Computed values

NH₂ precursor or reactant on a dried a-SiO₂ film surface with strained, exposed Si and 1.4 free OH/nm², undissociated, 0.69 molecules/nm²
functional: HSE06-D3//r²SCAN+rVV10
remark: the same calculation in r2SCAN+rVV10 missed its lab check; one small patch, and a learned potential made the glass; the surface is metastable, as it has a lower form
adsorption energy (negative if bound): -1.36 eV

SiF4 adsorbed on bare Ni(111), coverage 1.20 per nm², intact
functional: vdW-DF2
remark: the same calculation in r2SCAN+rVV10 missed its lab check
adsorption energy (negative if bound): -0.22 eV

CF₂ adsorbed on germanium (100)-(2×1) terminated with one H per dimer atom, undissociated, 0.78 molecules/nm²
functional: ωB97M-V//r²SCAN+rVV10
remark: not checked against measurements; at best metastable, as a reacted form is lower in r2SCAN+rVV10
adsorption energy (negative if bound): 0.36 eV

HfCl₄ adsorbed on the fluorinated wurtzite ZnO(10-10) surface with a surface F density of 11.9 nm⁻², undissociated, 0.75 molecules/nm²
functional: rev-vdW-DF2//r²SCAN+rVV10
remark: not checked against measurements; the surface is metastable, as it has a lower form; at best metastable, as a reacted form is lower in r2SCAN+rVV10; a bond of the surface opens
adsorption energy (negative if bound): -1.54 eV

CH₃CH(CH₃)OH on Al-terminated gamma-TiAl(110)
functional: r²SCAN+rVV10//rev-vdW-DF2
remark: the same calculation in rev-vdW-DF2 missed its lab check; the slab's lower magnetic state isn't used
adsorption energy (negative if bound): -0.94 eV
formation energy (against CH4(g), H2O(g) and H2(g)): 1.44 eV

SiMe(OMe)3 adsorbed on hydroxylated α-Al2O3(0001), with 15.3 bridging OH per nm², undissociated, 0.73 molecules/nm²
functional: r²SCAN+rVV10
remark: not checked against measurements
adsorption energy (negative if bound): -0.86 eV

adsorbed CH₃OH on Mo(321)
functional: optB88-vdW//rev-vdW-DF2
remark: the same calculation in rev-vdW-DF2 missed its lab check
adsorption energy (negative if bound): -1.05 eV
formation energy (against CH4(g), H2O(g) and H2(g)): 0.10 eV

adsorbed CH₃F on Rh(211)
functional: optB88-vdW//rev-vdW-DF2
remark: the same calculation in rev-vdW-DF2 missed its lab check
adsorption energy (negative if bound): -0.40 eV
formation energy (against CH4(g), HF(g) and H2(g)): 0.67 eV

AlEt3 adsorbed on Si(100)-(2×1), with one OH and one H on each dimer, and every OH on the same side of the row, undissociated, 0.85 molecules/nm²
functional: HSE06-D3//r²SCAN+rVV10
remark: not checked against measurements; counts from the monomer, though the vapour can be largely dimers
adsorption energy (negative if bound): -1.46 eV

HCHO/Ru(0001), clean surface, undissociated, 0.99 molecules/nm²
functional: vdW-DF2
remark: the same calculation in r2SCAN+rVV10 missed its lab check
adsorption energy (negative if bound): -0.81 eV

GaMe3 adsorbed on a free monolayer of MoS2, undissociated, 0.72 molecules/nm²
functional: HSE06-D3//r²SCAN+rVV10
remark: not checked against measurements
adsorption energy (negative if bound): -0.72 eV

SiF2 adsorbed on Si-terminated CoSi2(111)
functional: RPBE//rev-vdW-DF2
remark: the same calculation in rev-vdW-DF2 missed its lab check
adsorption energy (negative if bound): -1.59 eV
formation energy (against HF(g), SiH4(g) and H2(g)): -2.48 eV